DFT results

hexagonal diamond elemental silicon / DFT (r2SCAN) / elastic constant (C11) 198 GPa / elastic constant (C12) 52.9 GPa / elastic constant (C13) 35.7 GPa / elastic constant (C33) 226 GPa / elastic constant (C44) 53.6 GPa
ordered Zr0.5Ti1.5Cu [P4mm, #99] / DFT (r2SCAN) / elastic constant (C11) 200 GPa / elastic constant (C12) 77.0 GPa / elastic constant (C13) 106 GPa / elastic constant (C33) 172 GPa / elastic constant (C44) 76.8 GPa / elastic constant (C66) 46.3 GPa
niobium(IV) oxide [I41/amd, #141] / DFT (r2SCAN) / elastic constant (C11) 638 GPa / elastic constant (C12) 102 GPa / elastic constant (C13) 48.9 GPa / elastic constant (C33) 281 GPa / elastic constant (C44) 48.1 GPa / elastic constant (C66) 73.7 GPa
ordered Ba0.5Sr0.5Pd2In [P-6m2, #187] / DFT (r2SCAN) / elastic constant (C11) 113 GPa / elastic constant (C12) 56.8 GPa / elastic constant (C13) 22.7 GPa / elastic constant (C33) 61.0 GPa / elastic constant (C44) 14.0 GPa
C14H11O4Rb [C2/c, #15] / r²SCAN+rVV10 / elastic constant (C46) -0.1 GPa
NaAuSn [Pnma, #62] / DFT (r2SCAN) / elastic constant (C44) 30.2 GPa / elastic constant (C55) 15.9 GPa / elastic constant (C66) 15.1 GPa
Zn5In [C2/m, #12] / DFT (r2SCAN) / elastic constant (C44) 29.0 GPa / elastic constant (C55) 19.9 GPa / elastic constant (C66) 10.2 GPa / elastic constant (C15) -30.1 GPa / elastic constant (C25) -1.4 GPa / elastic constant (C35) -13.0 GPa
HfTiO4 [P1] / DFT (r2SCAN) / elastic constant (C45) -1.0 GPa / elastic constant (C46) -14.2 GPa / elastic constant (C56) -1.5 GPa